First-principles data

Formula & Symmetry & Case & Method & Remark & Result \\
\hline
PtAg & - & (110) film, about 8 Å thick ({100} on the underlying cubic axes) & DFT (r2SCAN) & - & density of states within about 0.2 eV of the Fermi level 0.631 states/eV per atom \\
Ni$_{3}$Si$_{4}$ & C2/m & - & DFT (r2SCAN) & - & lattice constant a 10.78 Å; lattice constant b 3.611 Å; lattice constant c 4.638 Å; density 5.477 g/cm³; mean distance to the nearest neighbour 2.305 Å; β of the conventional cell 104.3 ° \\
(11-20) hexagonal RbK2Bi surface & P-6m2 & 9.3 Å thick & HISS+SOC & doubtful: the k-mesh, or the interpolation on it, may be too coarse & electron affinity 2.72 eV \\
ThCoSb & F-43m & Co-site Pt, 1 of 8 replaced & DFT (r2SCAN) & - & substitution energy -1.14 eV \\
(11-20) Ag$_{3}$Te surface & P6$_{3}$/mmc & 9.2 Å thick layer & DFT (r2SCAN) & - & surface energy 0.39 J/m2 \\
palladous chloride & - & neutral vacancy on the Cl sublattice in a sheet, 36 atoms/cell & r2SCAN+rVV10 & - & theoretical widest gap near the Fermi level 0.681 eV; theoretical gap between filled and empty levels 0.681 eV \\
BaNbNiAs$_{2}$ & I-4m2 & neutral Ni interstitial, pure-element reservoirs, 25-atom supercell & MACE-MPA-0 (machine-learned potential) & - & defect formation energy 0.07 eV \\
SrMgAlSn$_{2}$ & I-4m2 & neutral Sn interstitial, pure-element reservoirs, 45-atom supercell & vdW-DF-C09 & doubtful: it includes the strain energy of another functional's geometry & defect formation energy 1.47 eV \\
Fe$_{5}$Pt$_{2}$Ni & Pbam & - & DFT (r2SCAN) & - & lattice constant a 5.243 Å; lattice constant b 10.59 Å; lattice constant c 3.703 Å \\
In$_{2}$AlGa$_{3}$N$_{6}$ & Pm & - & DFT (r2SCAN) & - & hole mass (harmonic mean over directions) 0.886 m_e; energy of mixing from InGa2N3 and InAl2N3 in the Pmn21 structure -3.290 meV/atom \\
ordered Sn$_{0.25}$Ge$_{0.75}$ & Cm & Ge-site P (site 4 of 12), 1 of 36 replaced & PET-OMat-S (machine-learned potential) & - & substitution energy 0.38 eV \\
ordered Sn$_{0.5}$Si$_{1.5}$GeC & Pm & - & PET-OMat-S (machine-learned potential) & - & highest zone-centre vibration of the computed cell 918.8 cm⁻¹ \\
MgZr3N & Pmmm & neutral Mg-on-Zr antisite (site 2 of 2), 30-atom cell, from the pure elements & MACE-MPA-0 (machine-learned potential) & - & defect formation energy 0.80 eV \\
CaLa$_{2}$Pd$_{2}$ & P4/mbm & - & WC & - & theoretical band gap 0.00 eV \\
Sc3FeC4 & Immm & (100) surface, 5.0 Å film & DFT (PBEsol) & - & density of states within about 0.2 eV of the Fermi level 0.752 states/eV per atom; spin polarisation near the Fermi level -28.91 %; largest spin moment on one atom 1.653 μB \\
Al$_{2}$BAs$_{3}$ & I-4m2 & B-site Si, 1 of 5 replaced & hybrid DFT (HSE06) & - & theoretical widest gap near the Fermi level 1.268 eV; theoretical gap between filled and empty levels 0.000 eV \\
alpha-Sr$_{2}$VO$_{4}$ & - & vanadium-site Gd, 1 of 5 replaced & DFT (r2SCAN) & - & substitution energy 0.16 eV \\
K2ZnTe2 & C2/c & neutral K vacancy, 30-atom cell, from the pure elements & DFT (PBEsol) & - & defect formation energy 2.84 eV \\
TaCr$_{2}$ & Fd-3m & Ta-site Cu, 1 of 8 replaced & DFT (r2SCAN) & - & density of states within about 0.4 eV of the Fermi level 0.755 states/eV per atom \\
Ca$_{2}$HgBr$_{6}$ & C2/m & 2D sheet, 1-layer & rVV10 & - & energy of formation -1.70 eV/atom \\
(0 0 1) Mn$_{4}$GeS$_{8}$ surface & F-43m & 4.6 Å thick layer & DFT (LDA) & - & density of states within about 0.2 eV of the Fermi level 0.541 states/eV per atom; spin polarisation near the Fermi level 36.54 %; largest spin moment on one atom 3.938 μB \\
(1 0 0) Nb$_{2}$MnSi$_{2}$ surface & P4/mbm & 12.6 Å thick layer & DFT (r2SCAN) & not the ground state & net moment 0.63 μB/atom \\
(0 0 1) calcium nitride fluoride surface & Fd-3m & 12.3 Å thick layer & hybrid DFT (HSE06) & - & electron affinity 1.27 eV \\
Sc$_{6}$SiS$_{5}$ & C2/m & Si-site Ge, 1 of 4 replaced & DFT (LDA) & - & density of states within about 0.4 eV of the Fermi level 0.449 states/eV per atom \\
YScCu$_{2}$Ga$_{2}$ & P-3m1 & Sc-site Ta, 1 of 6 replaced & DFT (PBEsol) & - & density of states within about 0.4 eV of the Fermi level 0.585 states/eV per atom \\
TiNb3C3 & R3m & (11-20) surface, 4.6 Å film & hybrid DFT (HSE06) & - & theoretical band gap 0.00 eV \\
Lu$_{4}$C$_{3}$ & I-43d & - & DFT (r2SCAN) & - & theoretical band gap 0.80 eV \\
ordered MgS$_{0.8}$Se$_{0.2}$ & I4/mmm & - & SG4 & - & hole mass (harmonic mean over directions) 0.456 m_e; shear modulus (Hill average) 53.10 GPa; Young's modulus (Hill average) 129.4 GPa; elastic constant C11 146.5 GPa; elastic constant C12 43.91 GPa \\
lithium thioantimonate(III) & R-3 & - & DFT (LDA) & - & theoretical widest gap near the Fermi level 2.076 eV; theoretical gap between filled and empty levels 2.076 eV \\
zirconium monosulfide & P4/nmm & Zr-site Mg, with 25% magnesium & DFT (r2SCAN) & - & density of states within about 0.4 eV of the Fermi level 0.284 states/eV per atom \\
(10-10) Ti$_{2}$InN surface & P6$_{3}$/mmc & 5.3 Å thick layer & r2SCAN+SOC & - & density of states within about 0.2 eV of the Fermi level 0.809 states/eV per atom \\
Nb$_{2}$Ta$_{3}$Al & R-3m & - & PET-MAD-S 1.6 (machine-learned potential) & - & elastic constant C44 74.15 GPa; highest zone-centre vibration of the computed cell 455.9 cm⁻¹; Poisson's ratio (Hill average) 0.305; longitudinal speed of sound in a polycrystal 4.734 km/s; transverse speed of sound in a polycrystal 2.507 km/s; elastic Debye temperature 317.0 K \\